Calculated properties

| compound | symmetry | method | formation enthalpy [eV/atom] | measured |
|---|---|---|---|---|
| CoGa2O5 | #12 | r²SCAN+U | -1.69 | - |
| BAsF6 | #2 | r²SCAN+rVV10 | -2.64 | - |
| WCuSi2 | #12 | r²SCAN | -0.21 | - |
| Co3Ge | #225 | r²SCAN | -0.02 | - |
| In2SbTe5 | #12 | r²SCAN+rVV10 | -0.24 | - |
| CuSn2Bi3 | #123 | r²SCAN+rVV10 | 0.26 | - |
| GaAlO3 | P63/mmc | r²SCAN | -2.65 | - |
| CoGe7 | #215 | r²SCAN | 0.21 | - |
| Y4O5 | #5 | r²SCAN+rVV10 | -3.57 | - |
| LiTi(HF2)F4 | #15 | HSEsol | -3.08 | - |
| Sc2VTe5 | #12 | HSE06+D3 | -1.14 | - |
| CdTe | #136 | r²SCAN+rVV10 | -0.47 | CdTe (zincblende, F-43m): formation enthalpy -100.8 kJ/mol, or -0.5224 eV/atom (300 K) |
| FeP3N6 | #33 | r²SCAN+rVV10 | -0.43 | - |
| SrCaNd2Co4 | #156 | r²SCAN | 0.01 | - |
| Bi2Ni2S5 | #147 | r²SCAN+rVV10 | -0.37 | - |
| AgGa2As | #36 | r²SCAN+rVV10 | -0.18 | - |